Simulation summary

Crystal, Symmetry, Method, Valence-band hole effective mass at an angle of 8° to a [m₀], Hole effective mass at 8° from the c* axis [m₀], Hole effective mass along b [m₀]
C8H6O5Pb, P21/c, r²SCAN+rVV10, 11, 18, 29